DFT results

According to r2SCAN+SOC, SrAg₄Zn [#156] has an electronic DOS in a window of about ±0.4 eV centered on the Fermi energy of 0.381 states/eV per atom.